DFT results

Task: estimate the BEEF-vdW result for neutral antisite Te on the Ni sublattice (8-fold site) in monoclinic VNi<sub>2</sub>Te<sub>3</sub> (No. 11) (24-atom supercell, elemental reference states) (remark: doubtful: it includes the strain energy of another functional's geometry).
Answer: E<sub>f</sub> 2.33 eV

Q: What does r2SCAN+D3(BJ) give for a neutral Cl vacancy (next to 2 Mg and 1 V) in MgV2Cl6 (C2/m) (27-atom cell, from the pure elements) (remark: not the ground state)?
A: The E<sub>f</sub> is 4.70 eV.

Task: estimate the r2SCAN result for Cd incorporated on the Pd sublattice in tetragonal PdNi<sub>6</sub> (No. 139) (1 in every 5 substituted).
Answer: a 2.548 Å, lattice constant c 24.44 Å, mean dopant–neighbour distance over the 12 closest atoms 2.644 Å and change in cell volume per atom 0.860 %

Task: estimate the DD-RSH-CAM result for Rb4SeTe (R-3m).
Answer: calculated electronic band gap 3.56 eV

Q: What does r2SCAN give for a neutral P vacancy (next to 3 Al and 1 In) in In3Al3P2Sb4 (P1) (24-atom cell)?
A: The average displacement of first-nearest-neighbor atoms away from the defect site is -0.128 Å and the maximum displacement of a host atom from its unrelaxed position is 1.005 Å.

Task: estimate the optPBE-vdW result for Co incorporated on the Pd sublattice (site 4 of 5) in tetragonal ScZr<sub>3</sub>Pd<sub>12</sub> (No. 123) (1 in every 24 substituted).
Answer: D(E) averaged from about 0.4 eV below to about 0.4 eV above E<sub>F</sub> 0.253 states/eV per atom, degree of spin polarisation around E<sub>F</sub> -38.99 %, total magnetization of the cell 0.722 μB and maximum atom-resolved spin moment 0.882 μB

Q: What does r2SCAN give for Rh substituting for Co in VCo3 (Pm-3m) (1 in 24)?
A: The a is 3.491 Å, the mean dopant–neighbour distance over the 12 closest atoms is 2.510 Å and the change in cell volume per atom is 1.305 %.

Q: What does SevenNet-l3i5 (machine-learned potential) give for Ru incorporated on the Sr sublattice in tetragonal strontium titanium oxide (1 in every 8 substituted)?
A: The substitution energy is 9.52 eV.

Q: What does r2SCAN+rVV10 give for a neutral H interstitial in Ca3Mg2Ag (C2/m) (36-atom cell, from the pure elements)?
A: The E<sub>f</sub> is -0.49 eV.

Task: estimate the r2SCAN result for monoclinic Ga<sub>4</sub>Al<sub>4</sub>As<sub>7</sub>Sb (No. 8).
Answer: a 26.54 Å, unit-cell parameter b 4.057 Å and lattice constant c 7.024 Å

Q: What does r2SCAN give for tetragonal Ti<sub>2</sub>Pd<sub>2</sub>In (No. 127)?
A: The a is 7.328 Å, the lattice constant c is 3.156 Å, the calculated density is 8.297 g cm⁻³, the ⟨d<sub>NN</sub>⟩ is 2.678 Å and the shortest nearest-neighbor distance is 2.629 Å.

Q: What does HISS give for the (010) surface of OsBiSe (P21/c) (6.4 Å film)?
A: The calculated smallest valence-to-conduction band gap at the same k-point is 0.902 eV.

Task: estimate the rev-vdW-DF2 result for monoclinic Mo<sub>4</sub>SeS<sub>2</sub>Te<sub>5</sub> (No. 8) (remark: doubtful).
Answer: electron band mass 0.60 m0

Task: estimate the WC result for a neutral Mg-site vacancy in cubic MgLa<sub>7</sub> (No. 225) (supercell of 32 atoms).
Answer: D(E) averaged from about 0.4 eV below to about 0.4 eV above E<sub>F</sub> 1.441 states/eV per atom

Q: What does r2SCAN give for a neutral Ni-site vacancy in orthorhombic NiCuSn<sub>2</sub> (No. 51) (supercell of 32 atoms)?
A: The D(E) averaged from about 0.4 eV below to about 0.4 eV above E<sub>F</sub> is 0.448 states/eV per atom.

Q: What does BEEF-vdW give for Si substituting for Al in YbAl2 (Fd-3m) (1 in 16) (remark: doubtful)?
A: The D(E) averaged from about 0.4 eV below to about 0.4 eV above E<sub>F</sub> is 0.453 states/eV per atom.

Task: estimate the HSE06 result for rhombohedral Sc<sub>4</sub>RhAu<sub>2</sub>Ag (11-20) (No. 166) (9.4 Å thick).
Answer: D(E) averaged from about 0.2 eV below to about 0.2 eV above E<sub>F</sub> 0.635 states/eV per atom

Q: What does PBEsol+SOC give for Y substituting for Gd in GdPdCd (P-62m) (16.7% Y)?
A: The D(E) averaged from about 0.4 eV below to about 0.4 eV above E<sub>F</sub> is 1.020 states/eV per atom, the total magnetization of the cell is 35.71 μB, the maximum atom-resolved spin moment is 6.779 μB and the largest absolute orbital contribution to an atom's magnetic moment is 0.086 μB.

Task: estimate the HSE12s result for trigonal ThCu<sub>2</sub>P<sub>2</sub> (No. 164).
Answer: calculated electronic band gap 0.47 eV

Q: What does HSE06 give for monoclinic CaYO<sub>2</sub>Cl (010) (No. 12) (3.9 Å thick)?
A: The surface formation energy is 0.71 J m⁻².

Task: estimate the HSE06 result for Te substituting for Ti in ilmenite NiTiO3 (R-3) (1 in 8) (remark: not the ground state).
Answer: a 5.090 Å, lattice constant c 13.73 Å, mean dopant–neighbour distance over the 6 closest atoms 2.122 Å and change in cell volume per atom 2.300 %

Task: estimate the HSE06 result for a neutral Y vacancy (site 1 of 2) in SrY2Te4 (P2/m) (28-atom cell, from the pure elements) (remark: doubtful: it includes the strain energy of another functional's geometry).
Answer: E<sub>f</sub> 6.75 eV

Q: What does r2SCAN give for rhombohedral In<sub>5</sub>NAs<sub>3</sub>Sb (11-20) (No. 160) (4.2 Å thick)?
A: The ⟨d<sub>NN</sub>⟩ is 2.463 Å, the slab thickness between the outermost nuclei is 3.354 Å and the shortest nearest-neighbor distance is 2.082 Å.

Q: What does r2SCAN give for P substituting for O in ZnO (F-43m) (1 in 16)?
A: The a is 4.606 Å, the mean dopant–neighbour distance over the 4 closest atoms is 2.250 Å and the change in cell volume per atom is 3.520 %.